Calculated properties

amorphous Si3N4 with 4.3 NH2 and 4.3 NH per nm², reaction C3H7Cl2Si* + H* → C3H8 + Cl2Si* at a full inhibitor layer of trichloro(propyl)silane (bound by Si(nPr)Cl3 + H* → SiC3H7Cl2* + HCl; 2.6 per nm²), 1.16 nm² cell
functional: transition-state theory on r2SCAN+rVV10
remark: this method missed its lab check on layers' densities and losses; its edge-sharing tetrahedra may be unusually reactive; one patch of a glass that a learned potential made; the slab has a lower form; with estimated vibrations
decadic logarithm of the prefactor k$_0$ (in s⁻¹) for the forward step at 250 °C: 13.5
log10 of the forward rate constant in s⁻¹ at 250 °C: -18.0

clean Cu(111), reaction C4H10N* → C4H9* + HN* at a full inhibitor layer of butylamine (bound by BuNH2 → C4H10N* + ½ H2; 6.1 per nm²), in-plane cell area 1.48 nm²
functional: transition-state theory on r2SCAN+rVV10
remark: this method missed its lab check on layers' densities and losses; with estimated vibrations
decadic logarithm of the prefactor k$_0$ (in s⁻¹) for the forward step at 250 °C: 13.4
log10 of the forward rate constant in s⁻¹ at 250 °C: -6.3

amorphous SiO$_2$ surface bearing 4.1 OH groups per nm², reaction C5H13O3Si* + H* → C5H14O3Si at a full inhibitor layer of trimethoxy(propyl)silane (bound by Si(nPr)(OMe)3 + H* → SiC5H13O2* + CH4O; 2.8 per nm²), in-plane cell area 1.45 nm²
functional: transition-state theory on r2SCAN+rVV10
remark: this method missed its lab check on layers' densities and losses; a higher saddle may lie on the way; one patch of a glass that a learned potential made; the slab has a lower form; with estimated vibrations
decadic logarithm of the prefactor k$_0$ (in s⁻¹) for the forward step at 250 °C: 12.6
log10 of the forward rate constant in s⁻¹ at 250 °C: -22.2